Within DFT-r2SCAN, the (110) surface of β-HgS [F-43m] (10.4 Å film) (remark: doubtful: it includes the strain energy of another functional's geometry) is found to have a surface formation energy of 0.26 J/m^2.

CaF2-type nickel disilicide (110) (9.6 Å thick) was studied in SevenNet-0 (machine-learned potential), where its surface formation energy equals 0.83 J/m^2.

PdSeS (010) [Pca2_1] (11.4 Å thick) was studied in revPBE (remark: doubtful: it includes the strain energy of another functional's geometry), where its surface formation energy equals 0.62 J/m^2.

Within LDA (VWN), rock salt scandium nitride (001) [Fm-3m] (4.5 Å thick) (remark: doubtful: it includes the strain energy of another functional's geometry) is found to have a surface formation energy of 1.51 J/m^2.

Within PET-OMAD-S (machine-learned potential), hcp potassium (0001) (3.9 Å thick) is found to have a surface formation energy of 0.09 J/m^2. When K (Im-3m) is measured, the mean surface energy is 0.12 J/m².

Within MACE-MPA-0 (machine-learned potential), InBP2 (11-20) [R3m] (5.4 Å thick) is found to have a surface formation energy of 0.11 J/m^2.

Within DFT-PBE, the (111) surface of YPb3 [Pm-3m] (14.1 Å film) is found to have a surface formation energy of 0.40 J/m^2.

Within DFT-PBEsol, SrPtIn2 (001) [Cmcm] (11.8 Å thick) is found to have a surface formation energy of 1.00 J/m^2.